Calculated properties

Within r²SCAN+rVV10, a (0 1 1)-oriented surface of AsCl₅Rb₂ [P2₁/c, No. 14] is found to have a surface energy of 0.2 J/m2.

GaLaZn₃ [I4mm, No. 107] was studied in r2SCAN meta-GGA, where its density equals 6.92 g/cm³, its energy above competing phases equals -9 meV/atom, its cohesive energy equals 2.73 eV/atom and its states at Fermi level equals 0.37 per eV per atom.

Within r²SCAN+rVV10, Ca₄H₅N [P3̄m1, No. 164] is found to have an energy of formation of -0.7 eV/atom.

ordered Mg₀.₂Zn₀.₈S [I4̄, No. 82] was studied in derived from G0W0@HSE06, where its widening of HSE06's gap by G0W0 equals 0.66 eV.

Within the RPA on formation and cohesion (on r²SCAN's orbitals), zinc-blende BeTe is found to have a formation energy by the RPA of -0.57 eV per atom and a cohesive energy by the RPA of 3.27 eV per atom. Experiment gives it a cohesive energy of 661 kJ/mol (heats of formation).

Within derived from the RPA on the volume (on r²SCAN's orbitals), H₇Sr₄ [P4̄3m, No. 215] is found to have a density by the RPA of 2.992 g/cm³.

Within r2SCAN meta-GGA, a (1 1 0)-oriented surface of AgCu₂PS₄ [Pmn2₁, No. 31] is found to have a surface energy of 0.2 J/m2.

Within r2SCAN meta-GGA, BPSi₂ [R3m, No. 160] is found to have a shear modulus of 91 GPa and a Young's modulus of 214 GPa.

Fe2VAl [Fm-3m] (compare: elements) was studied in RPBE, where its volume in RPBE equals 11.84 Å³ per atom and its formation energy in RPBE equals -0.390 eV per atom.

ordered Mg₀.₅Hg₀.₅Te [R3m, No. 160] was studied in HSE06 hybrid DFT, where its calculated band gap equals 1.0 eV.

Within r2SCAN meta-GGA, ZnAlON [Pmc21] is found to have a density of 4.61 g/cm³, an energy above competing phases of -10 meV/atom and a cohesive energy of 4.87 eV/atom.

Within DFT (PBEsol), CGa₂Ti₆ [P4/mmm, No. 123] is found to have an energy of formation of -0.5 eV/atom.

Within r²SCAN+rVV10, Bi₄Mg₅Sr [P3̄m1, No. 164] is found to have a bulk modulus of 40 GPa.

Within r2SCAN meta-GGA, Hf₂MgN₃ [Pnma, No. 62] is found to have an energy of formation of -1.8 eV/atom.

Within diffusion Monte Carlo on cohesion (with LDA's fixed nodes, against r²SCAN), maleevite (B₂BaO₈Si₂) is found to have a correction by diffusion Monte Carlo to the cohesive energy of 0.02 eV per atom.

A (1 0 0)-oriented surface of Ga₂Ge₂O₇ [P2₁/c, No. 14] was studied in r2SCAN meta-GGA, where its surface energy equals 0.6 J/m2.

MgNY₃ [Imma, No. 74] was studied in r2SCAN meta-GGA, where its shear modulus equals 52 GPa and its Young's modulus equals 125 GPa.

CdMn₂O₄ [I4₁/amd, No. 141] was studied in r2SCAN meta-GGA, where its shear modulus equals 37 GPa and its Young's modulus equals 101 GPa.

Within HSE06 hybrid DFT, BeGeP₂ [I4̄2d, No. 122] is found to have a calculated band gap of 1.6 eV.

Within r2SCAN meta-GGA, F₈GaLi₅ [P4₃32, No. 212] is found to have a net moment of 0.0 μB/atom.

cubic BaO₃Sn [Pm3̄m, No. 221] was studied in r2SCAN meta-GGA, where its density equals 7.16 g/cm³, its energy above competing phases equals -36 meV/atom and its cohesive energy equals 5.23 eV/atom. When it is measured, the density is 7.24 g/cm³.

A (1 3 1)-oriented surface of RbSn₃Zn [Cmcm, No. 63] was studied in r2SCAN meta-GGA, where its surface energy equals 0.4 J/m2.

HfNi₂O₄ [Fd3̄m, No. 227] was studied in r²SCAN+U, where its energy of formation equals -2.2 eV/atom.

Within the RPA on formation and cohesion (on r²SCAN's orbitals), ordered CaTe₀.₈S₀.₂ [Immm, No. 71] is found to have a cohesive energy by the RPA of 3.90 eV per atom and a formation energy by the RPA of -1.96 eV per atom.

Within HSE06 hybrid DFT, Cs3AuPb4 [Pmmn] is found to have a calculated band gap of 0.9 eV.

OSn₃Zr₅ [P6₃/mcm, No. 193] was studied in r2SCAN meta-GGA, where its volume equals 20 Å³/atom.

Within r2SCAN meta-GGA, InSbO₄·H₂O [P1̄, No. 2] is found to have a density of 4.78 g/cm³, an energy above competing phases of 164 meV/atom and a cohesive energy of 3.95 eV/atom.

Gd₃O₆Y [Ia3̄, No. 206] was studied in r2SCAN meta-GGA, where its density equals 7.01 g/cm³, its energy above competing phases equals -1 meV/atom and its cohesive energy equals 7.07 eV/atom.

ordered GaSb₀.₁₂₅As₀.₈₇₅ [F4̄3m, No. 216] was studied in r²SCAN+rVV10, where its energy of formation equals -0.4 eV/atom.

Within HSE06 hybrid DFT, spinel ZnIn2O4 [Fd-3m] is found to have a calculated band gap of 3.0 eV.

The (112) surface of AgInI4 [I-4] was studied in r²SCAN+rVV10, where its surface energy equals 0.2 J/m2.

Within the Wannier-Mott model (on r²SCAN's masses and permittivity), AgInTe₃Zn [Cm, No. 8] (remark: by the Wannier-Mott model) is found to have a calculated binding energy of the exciton that the optical gap counts of 0.01 eV.